Computed values

| crystal | space group | system | method | remark | defect formation energy [eV] |
|---|---|---|---|---|---|
| Mg$_2$CoZn$_3$ | R$\bar{3}$m | neutral vacant Co site, supercell size: 24 atoms, reference: pure elements | BEEF-vdW | doubtful | 1.0 |
| Sn4GeSi7 | Cm | neutral Sn vacancy (site 4 of 4), 36-atom cell, from the pure elements | r²SCAN | doubtful: a label or description may not fit the structure that was computed | 0.8 |
| NbWTe4 | P-3m1, no. 164 | neutral Nb vacancy defect, 48-atom cell, μi = μi(pure element) | rev-vdW-DF2 | doubtful: it includes the strain energy of another functional's geometry | 2.2 |
| Cd$_5$SeTe$_4$ | I$\bar{4}$m2 | neutral Cd self-interstitial, supercell size: 30 atoms, reference: pure elements | LDA | - | 1.8 |